Calculated properties

PBEsol on r2SCAN+rVV10 geometries run on (111)-oriented polar orthorhombic HfO2 (space group Pca2_1) between short-circuited (0001)-oriented ruthenium electrodes, 6 cation planes thick, hcp Ru strained to fit the film, abrupt single-domain model, polarization counted from cubic fluorite, with 1/2 F added for each outermost cation at its top interface, polarized away from the top interface (remark: the same calculation in HSE06 missed its lab check) finished: φBn at the interface where P points from the electrode into the film = 2.29 eV, EC − EF at the interface that the polarisation points towards = 2.06 eV, Φp (P pointing away from the interface) = 2.07 eV, hole barrier height for polarization directed toward the interface = 2.30 eV